Calculated properties

Q: What does ωB97X give for Li₂Bi₂SeS (space group Pm, #6) (remark: doubtful: it includes the strain energy of another functional's geometry)?
A: The mixing energy relative to LiBiS and LiBiSe in the P21/m structure is 3.177 meV/atom.